DFT results

(110)-oriented Ir5Cr surface (Amm2, orthorhombic), 3.4 Å thin film; DFT (PBEsol); mean distance to the nearest neighbour: 2.485 Å; distance between the film's outermost nuclei: 2.147 Å; shortest distance between two atoms: 2.306 Å
ZrTiCu (P4/nmm), (100) surface, 4.6 Å film; DFT (r2SCAN); mean distance to the nearest neighbour: 2.669 Å; distance between the film's outermost nuclei: 2.850 Å; shortest distance between two atoms: 2.569 Å
GaAg2Y8, (100)-oriented slab, approximately 8 Å thick, indexed in the ordered unit cell, with Li on the outermost Ag sites; DFT (PBEsol); mean distance to the nearest neighbour: 3.108 Å; height between the outermost atoms: 7.739 Å; distance from a replaced site to the nearest atom of the rest of the film: 3.217 Å
(0001)-oriented SnCa3 surface (P63/m, hexagonal), 11.0 Å thin film; DFT (r2SCAN); mean distance to the nearest neighbour: 3.229 Å; distance between the film's outermost nuclei: 8.534 Å; shortest distance between two atoms: 3.201 Å
(001)-oriented FeB-type ZrGe surface, 8.1 Å thin film; DFT (r2SCAN); mean distance to the nearest neighbour: 2.723 Å; distance between the film's outermost nuclei: 6.433 Å; shortest distance between two atoms: 2.672 Å
(110)-oriented InZnRhZr surface (F-43m, cubic), 4.6 Å thin film; DFT (r2SCAN); mean distance to the nearest neighbour: 2.716 Å; distance between the film's outermost nuclei: 3.571 Å; shortest distance between two atoms: 2.585 Å
(110)-oriented GaCuGe surface (F-43m, cubic), 4.1 Å thin film; DFT (r2SCAN); mean distance to the nearest neighbour: 2.466 Å; distance between the film's outermost nuclei: 2.073 Å; shortest distance between two atoms: 2.451 Å
(100)-oriented PtTi surface (Pnma, orthorhombic), 10.1 Å thin film; DFT (PBEsol); mean distance to the nearest neighbour: 2.609 Å; distance between the film's outermost nuclei: 8.981 Å; shortest distance between two atoms: 2.577 Å
NbNi2Al5 (I4/mmm), (100) surface, 3.9 Å film; DFT (r2SCAN); mean distance to the nearest neighbour: 2.426 Å; distance between the film's outermost nuclei: 2.115 Å; shortest distance between two atoms: 2.358 Å
UCuGa (P63/mmc), (10-10) surface, 4.0 Å film; DFT (PBEsol); mean distance to the nearest neighbour: 2.619 Å; distance between the film's outermost nuclei: 2.643 Å; shortest distance between two atoms: 2.543 Å
(100)-oriented ScLa2Te2S2 surface (I4/mmm, tetragonal), 4.8 Å thin film; DFT (r2SCAN); mean distance to the nearest neighbour: 2.766 Å; distance between the film's outermost nuclei: 3.496 Å; shortest distance between two atoms: 2.433 Å
(11-20)-oriented InAuZr surface (P63mc, hexagonal), 9.1 Å thin film; DFT (r2SCAN); mean distance to the nearest neighbour: 2.754 Å; distance between the film's outermost nuclei: 7.518 Å; shortest distance between two atoms: 2.680 Å